Computed values

Crystal; Symmetry; Case; Functional; Remark; Result
gas-phase reaction CH3N(CH3)CH2CHNCH3 → CH3NCHCH2 + N(CH3)2; -; -; CCSD(T)//PBE0-D3(BJ); not checked against measurements; reaction enthalpy at 298 K 283.8 kJ/mol
amorphous InGaZnO4 (cooled at 270 K/ps); -; "Ga atom (bonded to 4 O; to 5 O without the defect; 2.34 Å from the defect) at an O vacancy holding one H (charge -1; as H on metal; the missing O was bonded to 2 In and 2 Ga; nearest metals Ga at 1.8 Å, Ga at 2.3 Å, In at 2.5 Å, Zn at 3.4 Å and In at 3.5 Å)"; HSE06 on r2SCAN geometries; "such values missed their lab check; a learned potential made the glass; the structure isn't a minimum in HSE06; it may ionize in a larger cell; metals trap two of the electrons, and in HSE06 such forms are almost never as stable as charge +1; includes a lasting rearrangement of the glass"; ⁷¹Ga NMR quadrupolar coupling parameter C_Q -23.6 MHz
NiSi2(111) slab with one O atom substituted at the Ni site 0.7 Å below its Si-terminated surface; -; O displaced from the lattice site after relaxation; rev-vdW-DF2; this method missed its lab check on pure metals; "O-for-Ni replacement energy (reservoirs: gaseous H2O minus H2, ferromagnetic bulk Ni) 1.26 eV; segregation energy relative to the equivalent site 3.8 Å below the surface (negative if this site is favored) -0.85 eV"
Cu2 cluster on Pt(111); -; best structure from the search, no reaction with the substrate; r2SCAN+rVV10; "this method missed its lab check; the program warned about an electronic state"; "energy gain per atom on clustering of isolated adatoms (positive if clustering is favorable) 0.04 eV; detachment energy of one atom to an isolated adatom 0.09 eV; formation energy per atom relative to the bulk metal 0.36 eV; binding energy per atom relative to free atoms (positive = bound) 3.77 eV"
Li2CuAs; P6_3/mmc; after r2SCAN structural relaxation; r2SCAN with spin–orbit coupling + Boltzmann transport with a constant mean free path; "the same calculation in r2SCAN missed its lab check; so anisotropic that a polycrystal's value can lie far from the mean"; "ordinary low-field Hall coefficient RH for B ∥ a at 295 K (negative for electrons) -35.0 ×10⁻¹⁰ m³/C; low-field ordinary Hall coefficient RH at 295 K for B ∥ c 54.5 ×10⁻¹⁰ m³/C; ordinary RH at 295 K (low-field limit, directional average, negative if electron-like) -5.18 ×10⁻¹⁰ m³/C"
gas-phase dissociation CrO2HEt⁺ (rearranged) → Cr(O)HEt⁺ (rearranged) + O; -; -; ωB97M-V//ωB97X-D3(BJ); "not checked against measurements; unsure, as CCSD(T) disagrees; the double hybrid and the other functionals disagree"; E_diss at 0 K 4.28 eV
amorphous HfF4; -; reaction Hf* + 4 F* + 3 H2(g) → Hf vacancy + HfH3F(g) + 3 HF(g) at a top Hf atom (originally bonded to 6 F), 1.39 nm² cell; rev-vdW-DF2//r2SCAN+rVV10; "r2SCAN+rVV10 missed its lab check on which materials etch; one site of one small amorphous model"; total reaction energy per atom removed 9.05 eV
aqueous H2O2 etch step on an oxidized Ti nitride surface (cluster Ti(OH)3-NHTi(OH)3, Ti-N bond broken, O-O bond kept); -; 3 additional explicit waters, etchant concentration 1 mol/L, via initial coordination of the entering group to the metal; ωB97M-V/C-PCM//B3LYP-D4; "this method missed its lab check; the change with temperature is unreliable; the metal has fewer neighbors than in many solids, so may react far more easily than its film; the metal may hold too few waters; ωB97M-V's barriers on metals are below measured ones; forms with a further bridge, which can be much lower, were left out"; common logarithm of the transition-state theory (TST) rate per bond per second in 1 molar etchant at 80 °C 4.5
methylated amorphous SiO2 (a model of SiOCH), with 2.8 Si-CH3 and 1.4 OH per nm²; -; butanoic acid adsorbed, 1.45 nm² cell; r2SCAN+rVV10; "one patch of a glass that a learned potential made; the slab may have a lower form"; "d_min(O_molecule–H_surface) 1.73 angstrom; d_min(H_molecule–O_surface) 1.87 angstrom; net Bader charge of the adsorbed molecule 0.01 e"
a-HfO2 slab with 6.7 surface OH per nm²; -; "tricarbonyl(trimethylenemethane)ruthenium adsorbed on a full inhibitor layer of trimethoxy(propyl)silane (bound by Si(nPr)(OMe)3 + H* → SiC5H13O2* + CH4O; 2.5 per nm²), less one molecule per cell,, surface cell area 1.19 nm²"; transition-state theory on ωB97M-V//r2SCAN+rVV10; "not checked against measurements; one patch of a glass that a learned potential made; with estimated vibrations"; "activation energy of non-dissociative desorption at 250 °C (Arrhenius) 0.62 eV; log10 of the molecular desorption rate constant in s⁻¹ at 150 °C 10.2; log10 of the molecular desorption rate constant in s⁻¹ at 250 °C 11.6; log10 of the molecular desorption rate constant in s⁻¹ at 350 °C 12.5"
the aqueous cleavage of the Si-Si bond of Si(OH)3-SiH3 (a cluster model of silicon) by HO2⁻ (keeping its O-O bond); -; 3 further explicit waters, etchant at 1 mol/L, associative path; PBE0-D3(BJ)/SMD//B3LYP-D4; this method missed its lab check; "ΔG(separated reactants → reactant complex) at 25 °C -21.2 kJ/mol; free energy of the Si–O bond-forming transition state TS1 relative to the isolated reactants at 25 °C 18.1 kJ/mol; free energy of intermediate 1 (adduct) at 25 °C with respect to the separated reactants 4.0 kJ/mol; free energy of the Si–Si cleavage transition state TS2 at 25 °C relative to the reactants at infinite separation 33.0 kJ/mol; free energy of intermediate 2, with the bond cleaved and a new group on the centre, relative to the isolated reactants at 25 °C -2.3 kJ/mol; Gibbs energy ΔG of transition state 3 (hydrogen transfer step) with respect to infinitely separated reactants at 25 °C 1.1 kJ/mol"
gas-phase DEA reaction SiCl2(OH) + e⁻ → SiCl(OH) + Cl⁻; -; -; B2GP-PLYP-D3(BJ)//ωB97X-D3(BJ); not checked against measurements; 0 K thermochemical limit for the reaction -0.81 eV
copper dialuminide; I4/mcm; random distribution of aluminum vacancies, 4% of Al sites, equivalent to 2.9 per 100 total lattice sites; r2SCAN on PBEsol geometries; -; "approximate relative contribution of copper to the PDOS at EF 56 %; approximate relative contribution of aluminum to the PDOS at EF 44 %"
gas-phase dissociative ionization e⁻ + Si(GeH3)(OMe)3 → Si(GeH3)(OMe)2 + OCH3⁺ (rearranged) + 2 e⁻; -; -; B2GP-PLYP-D3(BJ)//ωB97X-D3(BJ); not checked against measurements; 0 K thermochemical limit for the reaction 12.22 eV
CO⁺ + RuF(CO)3 + 2e⁻ fragmentation channel of gas-phase RuF(CO)4 under electron impact; -; -; B2GP-PLYP-D3(BJ)//ωB97X-D3(BJ); not checked against measurements; 0 K thermochemical limit for the reaction 15.11 eV
decomposition of adsorbed CH3C(C)CHC(C)CH3 to adsorbed CH3C(C)CH and adsorbed CH3CC on the Ru(0001) surface; -; -; harmonic transition-state theory on r2SCAN+rVV10//rev-vdW-DF2; the same calculation in rev-vdW-DF2 missed its lab check on barriers; "log10 of the forward rate constant in s⁻¹ at 200 °C -2.0; log10 of the forward rate constant in s⁻¹ at 300 °C 0.7; log10 of the forward rate constant in s⁻¹ at 400 °C 2.6; common logarithm of the rate constant of the back reaction in s⁻¹ per site, at 300 °C and unit coverages 2.7"
Rh_6 cluster on the clean NiAl(110) surface; -; best structure from the search, no reaction with the substrate; RPBE; "the same calculation in r2SCAN+rVV10 missed its lab check; a larger cell may hold a lower, longer shape"; "energy gain per atom on clustering of isolated adatoms (positive if clustering is favorable) 0.38 eV; detachment energy of one atom to an isolated adatom 0.70 eV; formation energy per atom relative to the bulk metal 0.50 eV; binding energy per atom relative to free atoms (positive = bound) 4.48 eV; dissociation energy into adsorbed 4-atom and 2-atom clusters 0.91 eV; dissociation energy into adsorbed 3-atom and 3-atom clusters 0.73 eV"
purple plague; Fm-3m; Au-rich by 0.2 at.%; RPBE + transition-state theory with r2SCAN vibrations; "the same calculation in r2SCAN missed its lab check on diffusion in compounds; a lower path may exist"; "Ea(Df.u., 300 °C) for net transport of whole formula units, non-tracer 1.65 eV; log10[Df.u. (cm² s⁻¹)] for net mass transport of complete formula units, not tracer diffusion, at 100 °C -25.2; log10[Df.u. (cm² s⁻¹)] for net mass transport of complete formula units, not tracer diffusion, at 300 °C -17.3; log10[Df.u. (cm² s⁻¹)] for net mass transport of complete formula units, not tracer diffusion, at 400 °C -15.1"
perovskite CdZrO3; -; stress-free, space group R3c, pseudocubic axes a ≤ b ≤ c; DFT (LDA); the same calculation in r2SCAN+rVV10 missed its lab check; "a-axis soft-mode frequency 191 cm⁻¹; wavenumber of the soft transverse optical phonon polarised along b 191 cm⁻¹; c-axis soft-mode frequency 190 cm⁻¹; proportion of the ionic dielectric response along a arising from the soft phonon 0.11; ratio of the soft-mode dielectric strength to the ionic permittivity along b 0.11; soft-mode fraction of the ionic dielectric tensor component ε_ion,cc 0.19"
amorphous Ga-Zn oxide (Ga:Zn = 1:2); -; "O atom (bonded to 2 Ga and 2 Zn; 3.18 Å from the defect) at an O vacancy holding two H (charge +2; as one H on metal and a hydroxyl; the missing O was bonded to 2 Ga and 1 Zn; nearest metals Ga at 1.8 Å, Ga at 1.9 Å, Zn at 2.3 Å, Zn at 2.7 Å and Zn at 3.6 Å)"; HSE06 on r2SCAN geometries; "such values missed their lab check; a learned potential made the glass"; ¹⁷O C_Q -1.50 MHz
second transition state in the aqueous cleavage of the Si-N bond of Si(OH)3-NH2 (a cluster model of silicon nitride) by F⁻; -; "2 further explicit waters, etchant at 1 mol/L, associative path; at this point: H transfer"; B3LYP-D4/C-PCM; -; "r(Si–N_leaving) 1.858 angstrom; magnitude of the imaginary vibrational frequency 1015 cm⁻¹"
beta-silicon nitride; P6_3/m; carbon substituting for silicon, charge -3, spin 1/2, about C1 symmetry, nucleus: N with 1 C at 1.45 Å and 2 Si at 1.74 Å, 1.45 Å from the atom with the most spin; hybrid DFT (HSE06); this charge is never the stable one; spin-up minus spin-down p occupation in the atom's PAW sphere 0.030 electrons
4H-silicon carbide; -; vacancy on the carbon sublattice paired with titanium substituting for silicon, hexagonal C site plus cubic (k) Si site, M(q = +1) = 1 μ_B, M(q = 0) = 0 μ_B; hybrid DFT (HSE06); "the spin is unsure; such barriers missed their lab check, and real ones can be far lower"; "activation barrier for capture of an electron at charge +1, Marcus model 0.98 eV; classical hole capture barrier at charge 0 from the configuration coordinate diagram 0.47 eV; ΔEb for h⁺ capture (Marcus), initial charge state 0 0.43 eV"
iridium monosilicide; Pnma; freestanding [010]-oriented nanowire, 0.58 nm in diameter,, wire stoichiometry Ir3Si3, 6 atoms in the 1D unit cell, temperature 300 K, axial current flow; DFT (r2SCAN); "not checked against measurements; magnetic here, unlike the bulk, perhaps spuriously; its moments gain little, and may vanish with more k-points"; "conductance in the ballistic limit 1.86 G₀; ballistic conductance per unit area 0.552 ×10¹⁵ S/m²; ballistic conductance per unit area relative to bulk 0.811; fraction of bulk conductivity at the same constant scattering time 0.707; ratio of majority-spin to total ballistic conductance 48 %"